DFT results

* inward B diffusion at the FM Ni(111) surface, 2.1 B atoms/nm², from its most stable site up to 2.15 Å deep to that 2.15 to 4.3 Å deep: RPBE + harmonic transition-state theory on rescaled rev-vdW-DF2 geometries and vibrations (remark: not checked against measurements) log₁₀ k (T = 200 °C, k in s⁻¹) -4.5, log₁₀ k (T = 300 °C, k in s⁻¹) -1.4, log₁₀ k (T = 400 °C, k in s⁻¹) 0.8